clean Si(001)-2×1 with one Sb atom just underneath the site, reaction SiH2Cl2(g) → SiHCl2* + H* (dissociative adsorption) at the two atoms of one dimer (bare Si and bare Si), in-plane supercell area 2.36 nm² / transition-state theory on rev-vdW-DF2//r2SCAN+rVV10 (remark: r2SCAN+rVV10 missed its lab check on barriers) / log10 of the rate in s⁻¹ per unoccupied site for gas-phase reactant at 1 Torr crossing the barrier at 400 °C: 0.7 / log10 of the rate in s⁻¹ per unoccupied site for gas-phase reactant at 1 Torr crossing the barrier at 600 °C: 0.9 / log10 of the rate in s⁻¹ per unoccupied site for gas-phase reactant at 1 Torr crossing the barrier at 800 °C: 1.0 / log10 of the rate in s⁻¹ per unoccupied site for gas-phase reactant at 1 Torr crossing the barrier at 1000 °C: 1.1 / base-10 logarithm of the rate constant (s⁻¹) at 400 °C, with the adsorbed state as the initial state: 10.0 / base-10 logarithm of the rate constant (s⁻¹) at 600 °C, with the adsorbed state as the initial state: 10.5
process CH3C(O)OOH + GeH(GeH3)2(SiH3) → CH3COOH + GeH(GeH3)(SiH3)(OGeH3) in the aqueous phase, solutes in molecular (undissociated) form, 1 M in pure water, implicit solvation only / ωB97M-V/SMD//B3LYP-D4 (remark: checked against only a few measurements) / reaction free energy at 25 °C: -336.0 kJ mol⁻¹ / reaction energy (electronic, no ZPE or thermal corrections): -340.2 kJ mol⁻¹
Ge-doped tetragonal Hf0.5Zr0.5O2 (P42/nmc) with 3.12% of the cation sites substituted, stress-free, Zr16Hf15GeO64 SQS supercell, one configuration / DFT-HSE06 (remark: not checked against measurements) / theoretical band gap Eg (counting any defect levels): 6.0 eV
h-BN in P63/mmc, hexagonal, v_B-H_i, at the measured lattice, charge -1, spin 1/2, about C2v symmetry, nucleus: B with 3 N at 1.39 to 1.47 Å, 1.39 Å from the atom with the most spin, mean of 2 alike / r2SCAN on HSE06 geometries (remark: in a test radical the isotropic part was over 25% off the all-electron value) / isotropic ¹¹B hyperfine coupling constant: -12.5 MHz / A_dip(¹¹B) (A∥ = A_iso + 2A_dip): 3.16 MHz
t-Hf0.5Zr0.5O2 (100) slab in vacuum (P42/nmc, 8 cation layers), orientation given in the axes of a 3.6 × 3.6 × 5.2 Å cell, Hf planes alternating with Zr planes, 4 H2O per surface, in-plane cell area 37 Å² / LDA on r2SCAN+rVV10 geometries (remark: not checked against measurements) / energy with respect to the bulk monoclinic (P21/c) phase and isolated H2O at 0 K: -185.9 meV per cation / energy of the parent bulk crystal relative to the bulk monoclinic (P21/c) phase: 84.5 meV per cation
the gas-phase dissociative ionization e⁻ + TiF4(NCMe) → TiF4⁺ + MeCN + 2 e⁻, NCMe: acetonitrile / PBE0-D3(BJ)//ωB97X-D3(BJ) (remark: not checked against measurements) / thermochemical reaction threshold ΔE(0 K): 14.81 eV
CoSi2 in Fm-3m, cubic, self-supporting film (orientation (111), thickness 0.61 nm), 6 atomic planes, both sides ending in Si 0.77 Å above the adjacent Co plane as cut, ordered O overlayer adsorbed on the upper side at 8.2 atoms nm⁻², current in the [1-21] direction at 300 K / RPBE on rescaled r2SCAN geometries (remark: not checked against measurements) / ballistic conductance per unit width at E − EF = -0.2 eV: 4.82 G₀/nm / ballistic conductance per unit width at E − EF = -0.1 eV: 6.63 G₀/nm / ballistic conductance per unit width at E − EF = +0.1 eV: 6.31 G₀/nm / ballistic conductance per unit width at E − EF = +0.2 eV: 5.67 G₀/nm
wurtzite AlN with Zn on 8.33% of the cation sites and Ti on 8.33% of the cation sites, (0001) film at +1% biaxial strain, one quasi-random Al40Zn4Ti4N48 cell / DFT-PBEsol (remark: not checked against measurements) / low-frequency dielectric constant for E ⊥ c, clamped cell: 9.53 / static relative permittivity εr along c at constant strain: 12.81
diamond cubic Si in Fd-3m, Te on Si's site, charge +1, spin 1/2, about Td symmetry, nucleus: Si with 4 Si at 2.35 to 2.36 Å, 3.64 Å from the atom with the most spin, mean of 12 alike / DFT-HSE06 (remark: probably depends on the cell's size; sensitive to the k-mesh; the isotropic part lacks core polarization) / Fermi-contact hyperfine coupling a for silicon-29: -5.80 MHz / anisotropic ²⁹Si hyperfine constant b (A∥ = a + 2b): -0.29 MHz
HCl adsorbed on bare IrO2(110), coverage 0.83 per nm², reacted: split into Cl (on Ir) and H (on O), 1 Cl-H bond opened / vdW-DF2 (remark: the same calculation in r2SCAN+rVV10 missed its lab check; the thin slab distorts; other products may be lower) / E_ads for reactive adsorption from the gas phase (negative if exothermic): -2.40 eV
fluorinated β-Ga2O3(010), with 2.9 terminal F and 8.7 bridging F per nm², etch step HCl(g) → Cl (on 1 Ga) + H (on 1 F) (HCl splitting its H-Cl bond, starting over Ga and O), A_cell = 1.37 nm² / r2SCAN+rVV10 (remark: the path only exchanges a proton, and ends with the molecule whole; the surface is metastable, as it has a lower form; charges from the smooth valence density) / partial charge (Bader) on the reacting oxygen at the transition state: -1.27 e / partial charge (Bader) on the reacting gallium at the transition state: 2.01 e / partial charge (Bader) on the reacting chlorine at the transition state: -0.48 e / partial charge (Bader) on the reacting hydrogen at the transition state: 0.54 e
8-formula-unit perovskite SrHfO3 cell containing 2 Sc in place of Hf and 1 vacant O site, lowest-energy config. found, stress = 0, SG Pm, pseudocubic a ≤ b ≤ c, single domain, 0 K, const. strain / DFT-PBEsol (remark: the same calculation in r2SCAN+rVV10 missed its lab check) / lowest principal value of the static dielectric constant κ: 23.6 / second-largest eigenvalue of the total (electronic + ionic) dielectric tensor: 28.7 / static dielectric constant κ along the highest-permittivity principal axis: 29.1
a-InGaZnO4 (low density, 5.53 g/cc), O atom (neighbours Zn at 1.88 Å (which has 2 O), Zn at 1.89 Å (4 O), In at 2.14 Å (5 O); 3.3 Å from the defect) at an O vacancy (charge 0; the missing O was bonded to 2 In, 1 Ga and 1 Zn; nearest metals Zn at 1.5 Å, Ga at 1.6 Å, In at 2.3 Å, In at 2.6 Å and Zn at 3.8 Å), 1 eV line broadening, absolute energy scale set by the measured peak of ZnO / r2SCAN with a full core hole (remark: not checked against measurements; a learned potential made the glass) / σ_peak (O K-edge absorption, 1st of 3 peaks): 1.02 Mb / O K-edge XAS peak cross-section (peak 2 of 3): 0.63 Mb / oxygen K-edge X-ray absorption cross section at peak 3 of 3: 0.52 Mb
RuAl in Pm-3m, in biaxial tension in (111), equal strains in the plane, free along its normal / DFT-r2SCAN (remark: run without spin, though a magnetic state lies lower at the highest stress; past the first instability in r2SCAN) / min. phonon freq. (10% biaxial strain, small-supercell q-points, excl. Γ acoustic modes, imaginary if < 0): -1.66 THz / min. phonon freq. (16% biaxial strain, small-supercell q-points, excl. Γ acoustic modes, imaginary if < 0): -3.35 THz
α-cristobalite SiO2(101) surface with 4.9 single silanol groups per nm², band of the O-H stretch of weakly hydrogen-bonded OH bonded to Si (the higher in wavenumber of 2 such; 2 modes per cell) at the reacting site after the step O-H* + HfBr4 → O-HfBr3* + HBr, 1.6 nm² per periodic cell / rev-vdW-DF2 (remark: such values missed their lab check in r2SCAN+rVV10; the product may have lower forms) / intensity-weighted band center in the harmonic approximation: 3632 cm^-1
amorphous MoO3 with 4.1 OH per nm² (a model of molybdenum's native oxide), reaction O-H* + RuO4 → O-RuO3(OH)*, 1.46 nm² cell, gas at 10 Pa / transition-state theory on optB88-vdW//r2SCAN+rVV10 (remark: r2SCAN+rVV10 missed its lab check on sticking probabilities; an upper limit; from a constrained structure, not a true saddle; one patch of a glass that a learned potential made; the product can fall back, so it assumes a further step that takes 1 s; with estimated vibrations) / base-10 logarithm of the per-site net rate in s⁻¹ at 150 °C, assuming no competing reactions: -16.7 / base-10 logarithm of the per-site net rate in s⁻¹ at 250 °C, assuming no competing reactions: -15.8 / base-10 logarithm of the per-site net rate in s⁻¹ at 350 °C, assuming no competing reactions: -15.1 / base-10 logarithm of the per-site net rate in s⁻¹ at 450 °C, assuming no competing reactions: -14.6
reaction Ti(N(CH3)2)Cl* → Ti(N(CH3)2)* + Cl* on Al-terminated Al3Ti(110) / harmonic transition-state theory on r2SCAN+rVV10//rev-vdW-DF2 (remark: the same calculation in rev-vdW-DF2 missed its lab check on barriers; may include the slab's own magnetism; the program warned about an electronic state) / log₁₀ of the forward rate constant kf (s⁻¹) at 200 °C: 2.4 / log₁₀ of the forward rate constant kf (s⁻¹) at 300 °C: 4.2 / log₁₀ of the forward rate constant kf (s⁻¹) at 400 °C: 5.4
polar Pca2₁ phase of Hf0.5Zr0.5O2 with 6.25 cat.% Ce, εxx = εyy = -2% referred to the polar phase's (111) plane, this phase's own lowest-energy orientation, one SQS realization, Hf15Zr15Ce2O64 / r2SCAN+rVV10 (remark: not checked against measurements) / energy relative to the polar o-phase (Pca2_1) film: -0.3 meV per formula unit
zb-AlN:La with La on 16.7% of cation sites, stress-free, Al40La8N48 SQS supercell, one configuration / HSE06 on r2SCAN+rVV10 geometries (remark: not checked against measurements) / energy relative to the wurtzite phase: 1.4 meV per formula unit
Ga-Zn-O in the amorphous phase (Ga:Zn at. ratio 2:1), O atom (bonded to 1 Ga and 2 Zn; 3.88 Å from the defect) at interstitial H (charge -1; as a hydroxyl; nearest metals Zn at 2.6 Å, Zn at 2.6 Å, Zn at 2.6 Å, Zn at 2.7 Å and Zn at 2.7 Å) / DFT-r2SCAN (remark: such values missed their lab check; a learned potential made the glass; metals trap two of the electrons, and in HSE06 such forms are almost never as stable as charge +1; includes a lasting rearrangement of the glass) / C_Q(¹⁷O): 5.42 MHz / η (EFG): 0.09
clean (110) facet of Mo, reaction [C5H7O2]* + Mo(NMe2)4 → NMe2* + [C5H7O2]Mo(NMe2)3* (Mo(NMe2)4 = tetrakis(dimethylamido)molybdenum) at a full inhibitor layer of acetylacetone (enol) (bound by Hacac → C5H7O2* + ½ H2; 3.3 per nm²), less one molecule per cell,, A = 1.54 nm², P = 10 Pa / transition-state theory on r2SCAN+rVV10 (remark: not checked against measurements; an unconfirmed saddle; the product can fall back, so it assumes a further step that takes 1 s; the reference layer relaxed to a lower form; with estimated vibrations) / base-10 logarithm of the per-site net rate in s⁻¹ at 150 °C, assuming no competing reactions: -34.5 / base-10 logarithm of the per-site net rate in s⁻¹ at 250 °C, assuming no competing reactions: -31.2 / base-10 logarithm of the per-site net rate in s⁻¹ at 350 °C, assuming no competing reactions: -29.0
amorphous mixed oxide of indium, gallium and zinc in the atomic proportions 2:2:1, O atom (bonded to 4 In; to 3 In without the defect; 2.91 Å from the defect) at interstitial H (charge -1; as H on metal; nearest metals In at 1.9 Å, In at 1.9 Å, Zn at 3.0 Å, Ga at 3.3 Å and In at 3.4 Å) / DFT-r2SCAN (remark: such values missed their lab check; a learned potential made the glass; usually not the lowest form at this charge) / C_Q(¹⁷O): 3.85 MHz / η (EFG): 0.72
Hf2Hg in I4/mmm, r2SCAN structure / PBEsol + Boltzmann transport with a constant mean free path (remark: the same calculation in r2SCAN missed its lab check; the lattice has imaginary phonons at 295 K in one or more functionals; the mean Hall coefficient's sign depends on the scattering that is assumed) / ordinary RH at 295 K (H ∥ a, low-field limit, negative if electron-like): 0.841 ×10⁻¹⁰ m³/C / low-field ordinary Hall coeff. (295 K, B ∥ c, n-type negative): -1.00 ×10⁻¹⁰ m³/C / orientationally averaged weak-field ordinary Hall coefficient at 295 K: 0.227 ×10⁻¹⁰ m³/C
gas-phase reaction WF6(OMe2) → WF6 + Me2O / r2SCAN-D4//PBE0-D3(BJ) (remark: this method missed its lab check; a ligand is only loosely held) / enthalpy of bond dissociation at 298 K: 8.5 kJ mol⁻¹
vapor-phase elimination of atomic Br from CClBrI to give CClI / PBE0-D3(BJ)//ωB97X-D3(BJ) (remark: not checked against measurements) / D_0: 2.58 eV
Ge dangling bond (backed by three O) with P in place of the Ge near the interface of nitrided GeO2 on Ge(001), 5.1 Å from interface 1 on the amorphous GeO2 side / DFT-r2SCAN (remark: one site in one model; shallow levels aren't counted) / charge state stable for all Fermi levels in the Ge band gap: 0.00 e
gaseous ZrHF3⁻, doublet, anion of: trifluorohydridozirconium / ωB97X-D3(BJ) / zero-point energy correction: 0.272 eV / lowest harmonic frequency: 103 cm^-1 / highest harmonic frequency ω_max: 1464 cm^-1
hydroxylated rutile SnO2(110) with 4.7 terminal OH and 4.7 bridging OH per nm², with NF3 adsorbed, molecular adsorption, coverage 0.78 nm⁻² / rev-vdW-DF2//r2SCAN+rVV10 (remark: not checked against measurements; depends on the slab's thickness) / adsorption energy, defined as E(adsorbate/surface) − E(surface) − E(free adsorbate): -0.18 eV
L12 Zr3Al / r2SCAN + spin-orbit coupling (remark: not checked against measurements) / λe-ph: 0.449 / electron–phonon transport coupling parameter: 0.445 / ω_log: 16.6 meV
the transition state of the gas-phase protolysis Rh(Me-amd)(CO)2 + HCOOH → Rh(HCOO)(CO)2 + HMe-amd, singlet path; HMe-amd: N,N'-dimethylacetamidine, Me-amd: N,N'-dimethylacetamidinate / ωB97X-D3(BJ) / distance between the H and N atoms of the bond being made: 1.11 Å / Mayer's bond order for the nascent hydrogen-nitrogen bond: 0.69
bare Ru(0001), reaction HfCl4 → HfCl3* + Cl* at a full inhibitor layer of N,N-dimethylaniline (bound by PhNMe2 → C8H10N* + ½ H2; 1.9 per nm²), 1.57 nm² cell, gas at 10 Pa / transition-state theory on r2SCAN+rVV10 (remark: not checked against measurements; from a constrained structure, not a true saddle; the inhibitors move aside, over an unknown barrier; the product can fall back, so it assumes a further step that takes 1 s; the top may be a constrained point on the way into the layer; with estimated vibrations) / base-10 logarithm of the per-site net rate in s⁻¹ at 150 °C, assuming no competing reactions: -13.1 / base-10 logarithm of the per-site net rate in s⁻¹ at 250 °C, assuming no competing reactions: -13.1 / base-10 logarithm of the per-site net rate in s⁻¹ at 350 °C, assuming no competing reactions: -13.1
the reaction CH3CH(CH2)NC(CH3)NC(CH2)CH3* → CH3C(CH2)NC(CH3)N* + CH3CHCH2* on Cu(111) / r2SCAN+rVV10//rev-vdW-DF2 (remark: not checked against measurements) / reaction energy for separately adsorbed reactants and products: 0.49 eV